Q: What does optB88-vdW give for a (110)-oriented film of CuTiZr2 (t ≈ 11 Å, outermost Cu atoms replaced with Mn)?
A: The vacuum work function is 3.98 eV.

Q: What does HISS+SOC give for the (100) surface of Zr2AuAl2 in P4/mbm (13.1 Å film)?
A: The vacuum work function is 3.84 eV.

Q: What does r2SCAN give for a (110)-oriented half-Heusler RuSbZr surface (6.6 Å thick film)?
A: The vacuum work function is 3.86 eV.

Task: estimate the WC result for a (11-20)-oriented film of CoIn2NiSb2 (around 9 Å thick, {110} surface in the parent cubic setting, substitutional Cu on the outermost Co sites).
Answer: vacuum work function 4.27 eV

Q: What does PBEsol give for a (111)-oriented BaBi3 surface in Pm-3m (5.8 Å thick film)?
A: The vacuum work function is 3.27 eV.

Task: estimate the LDA result for a (100)-oriented GeSbTa surface in P4/nmm (9.3 Å thick film).
Answer: vacuum work function 4.66 eV

Q: What does HSEsol give for a (100)-oriented AgAs2Sc surface in P4/nmm (9.6 Å thick film)?
A: The vacuum work function is 4.69 eV.

Task: estimate the r2SCAN+rVV10 result for a (10-11)-oriented SSc4 surface in R-3m (8.8 Å thick film) (remark: doubtful: the cells may differ in a second way, such as a distortion that only some of them made, so their differences needn't come from the stated change).
Answer: vacuum work function 3.61 eV